{"formula": "monoclinic HfO2", "sg": "P21/c", "case": "S on O's site, on the O site with 3 Hf neighbours at a mean 2.08 Å, net spin 0 μB at charge +2 and 1 μB at charge +1", "xc": "HISS", "remark": "it has rearranged away from the named sites; a lower electronic state was found; one charge is never the lowest (negative U); the carrier changes its orbital on the way; such barriers missed their lab check, and real ones can be far lower", "Marcus capture barrier (electron capture at charge +2) [eV]": 0.07}
{"formula": "isolated neutral Na–Pt diatomic system", "case": "lowest-energy spin-unrestricted solution found", "xc": "scalar-relativistic r2SCAN", "remark": "spin-contaminated, so the true ground state's may differ", "net number of unpaired spins (0.8 Å apart)": 1}
{"formula": "4H-CSi", "case": "vacancy–F defect pair (V(C)–F(C)), 4H polytype, charge -1, on the C site with 4 Si at 1.89 Å, atom: Si with 2 C at 2.19 to 2.20 Å, 3 Si at 2.31 to 2.44 Å and 1 F at 2.58 Å, 1.0 Å from the defect", "xc": "HSE06 ΔSCF on r2SCAN geometries", "remark": "such values missed their lab check; the frozen core may make Si's shifts 10 to 20% too large", "core-level Si 2p binding-energy shift (relative to the same site in the perfect crystal) [eV]": -1.35, "core-level Si 2p binding-energy shift (relative to the mean over Si's sites in the perfect crystal) [eV]": -1.33}
{"formula": "amorphous indium aluminum zinc oxide with In:Al:Zn = 1:1:1", "xc": "r2SCAN", "remark": "a learned potential made the glass; not checked against measurements; this method's gaps are too narrow, to judge by measurements on In-Ga-Zn oxides; larger cells give narrower gaps", "calculated gap with tail states [eV]": 1.72}
{"formula": "fluorinated MgO(111), with 13.1 bridging F per nm², after replacing 6.6 O per nm² by 2 F each", "case": "removal of one surface atom as MgF2(g), 0.92 nm² cell", "xc": "RPBE//r2SCAN+rVV10", "remark": "not checked against measurements; a rebuilt layer, which a real surface needn't reach; an upper bound", "removal energy (at the easiest site found, with any ligands taken from the surface) [eV]": 3.57}
{"formula": "amorphous AlN", "case": "reaction Al-N + H2O → Al-OH + H-N of one molecule with one Al-N bond, at one 2.04 Å bond picked for a low transition state, with the attacked Al bonded to 4 N, and the leaving N to 4 Al at angles of 87°, 114° and 116° to the bond, at the transition state", "xc": "r2SCAN+rVV10", "remark": "a learned potential made the glass", "imaginary wavenumber with the rest of the glass held still [cm-1]": 219, "distance from the attacked Al to the leaving N [Å]": 2.17, "distance from the attacked Al to the molecule's O [Å]": 1.94, "distance from the molecule's O to the transferred H [Å]": 0.98, "distance from the leaving N to the transferred H [Å]": 1.97}
{"formula": "low-density a-InGaZnO4 (ρ = 5.24 g/cm³)", "case": "O atom (bonded to 2 Ga and 1 Zn; 2.81 Å from the defect) at interstitial H (charge -1; as H on metal; nearest metals Ga at 1.6 Å, Zn at 3.1 Å, Zn at 3.2 Å, Ga at 3.2 Å and Zn at 3.3 Å)", "xc": "LAK on r2SCAN geometries", "remark": "such values missed their lab check; a learned potential made the glass; usually not the lowest form at this charge", "quadrupole coupling C_Q of ¹⁷O [MHz]": 5.29}
{"formula": "silanol-terminated SiO2 (α-cristobalite, (101) face) with 4.9 single ≡Si–OH sites per nm²", "case": "Al atom (in CH3Al; bonded to C, and to 2 O of the surface) of the adsorbed product of the step O-AlMe2* + H → O-AlMe* + CH4 (earlier: AlMe3 monomer binds at O-H and loses Me as CH4), θ = 0.61 nm⁻²", "xc": "PBEsol ΔSCF on r2SCAN+rVV10 geometries", "remark": "not checked against measurements; the product may have lower forms", "core-level Al 2p3/2 binding-energy shift (relative to Al bonded to 3 C in gaseous AlMe3) [eV]": 0.12}
{"formula": "the gas-phase dissociation Zr(NH2)(NMe2)2⁺ → Zr(NMe2)2⁺ + NH2", "xc": "ωB97M-V//ωB97X-D3(BJ)", "remark": "not checked against measurements", "dissociation energy at 0 K [eV]": 4.58}
{"formula": "TiSi2 (titanium silicide)", "sg": "Fddd, #70", "case": "Nb interstitial", "xc": "PBEsol on r2SCAN geometries", "remark": "not checked against measurements; a lower, disordered structure isn't counted; it pushes an atom of Ti off its site", "solution energy (against bulk Nb) [eV]": 2.86}
{"formula": "gaseous Ni(O2CH)2", "case": "name: bis(formato)nickel", "xc": "ωB97M-V//ωB97X-D3(BJ)", "Ni 3d share of the extra electron's orbital in the relaxed anion [%]": 86, "Ni 4s share of the extra electron's orbital in the relaxed anion [%]": 11, "root-mean-square radius of the extra electron's orbital in the relaxed anion [Å]": 1.0}
{"formula": "Ir/Ir(111), single adatom at a B-type step with alternating Ir and Ge edge atoms", "xc": "transition-state theory on r2SCAN+rVV10", "remark": "this method missed its lab check on barriers; the adatom is metastable, as it's lower once it enters or rearranges the surface; the added element's arrangement is assumed", "rate per path of hopping on the terrace (25 °C) [s⁻¹]": 7.4e+06, "rate per path of hopping on the terrace (100 °C) [s⁻¹]": 9.4e+07, "rate per path of hopping on the terrace (250 °C) [s⁻¹]": 1.7e+09, "rate per path of hopping on the terrace (400 °C) [s⁻¹]": 8.5e+09}
{"formula": "TiN(111) with a monolayer of O occupying the next N sites and an H:O ratio of 1:3 in that layer, versus amorphous SiO2 with 4.1 OH per nm²", "case": "initial uptake of tricarbonyl(trimethylenemethane)ruthenium after the inhibitor trimethoxy(propyl)silane (100 Pa; a layer with a one-molecule gap in each cell wherever it stays), at 10 Pa precursor", "xc": "transition-state theory on optB88-vdW//r2SCAN+rVV10 (no better than guessing on published processes)", "remark": "r2SCAN+rVV10 missed its lab check on sticking probabilities; first steps on ideal surfaces, not a film's selectivity; one patch of a glass that a learned potential made; the limits are for a further step that takes 1 s or no time; the reference surface relaxed to a lower form; the slab has a lower form; this approach missed its lab check on selectivity; uptake on oxidised TiN is rough", "lower limit of log10 of the uptake rate on oxidised TiN over that on SiO2 (150 °C)": -3.4, "lower limit of log10 of the uptake rate on oxidised TiN over that on SiO2 (250 °C)": -0.4, "lower limit of log10 of the uptake rate on oxidised TiN over that on SiO2 (350 °C)": -2.3, "upper limit of log10 of the uptake rate on oxidised TiN over that on SiO2 (150 °C)": 4.6, "upper limit of log10 of the uptake rate on oxidised TiN over that on SiO2 (250 °C)": 13.6, "upper limit of log10 of the uptake rate on oxidised TiN over that on SiO2 (350 °C)": 12.2}
{"formula": "hydroxylated α-Al2O3(0001) termination with 15.3 μ-OH/nm²", "case": "surface O atom (bonded to H and 2 Al, and to Mo of the adsorbate; donating 2 H bonds to O; level with the adsorbate-free surface's top heavy atom; one of 2 alike) beside the adsorbed product of the step O-H* + MoOCl4 → O-MoOCl3* + HCl, θ = 0.73 nm⁻²", "xc": "r2SCAN on r2SCAN+rVV10 geometries", "remark": "the product may have lower forms", "Bader charge of O (ground state) [e]": -1.47, "Bader charge of O (with the core hole, counting its charge) [e]": -0.93}
{"formula": "gas-phase dissociative ionization e⁻ + Ir(EtCp)(C2H4)2 → Ir(C2H4)2⁺ + EtCp + 2 e⁻", "xc": "B2GP-PLYP-D3(BJ)//ωB97X-D3(BJ)", "remark": "not checked against measurements; a ground state's spin is unsure", "thermochemical threshold energy at 0 K [eV]": 11.53}
{"formula": "amorphous In-Ga-Zn oxide (In:Ga:Zn = 4:1:1)", "case": "O atom (of a hydroxyl; neighbours In at 2.18 Å (which has 6 O), In at 2.18 Å (6 O), In at 2.27 Å (6 O); H at 0.980 Å; 0.98 Å from the defect) at interstitial H (charge -1; as a hydroxyl; nearest metals Zn at 2.3 Å, In at 2.5 Å, In at 2.6 Å, In at 2.6 Å and In at 2.8 Å)", "xc": "HSE06 on r2SCAN geometries", "remark": "such values missed their lab check; a learned potential made the glass; it may ionize in a larger cell; metals trap two of the electrons, and in HSE06 such forms are almost never as stable as charge +1", "quadrupole coupling C_Q of ¹⁷O [MHz]": -6.19, "field-gradient asymmetry η": 0.39}